Simulation summary

LAK gives CrSi (P213) (+1.5% biaxial strain in the (111) plane) a theoretical electronic band gap of 0.00 eV. Experimentally, unstrained CrSi (P213) has a band gap of 0 eV (metallic, no gap).
r2SCAN gives CuLa3 (Pnma) (+0.75% biaxial strain in the (001) plane) a d_max from Cu to its first coordination shell of 3.071 Å and an ε⊥ (normal to the (001) plane) of -0.662 %.
LDA predicts that Zr4P3O (Cmmm) has an electronic density of states near the Fermi level (within about 0.2 eV) of 0.533 states/eV per atom.
MVS predicts that NiPtCoSi3 (Pmm2) (-3.6% uniaxial strain along [100]) has a theoretical electronic band gap of 0.00 eV.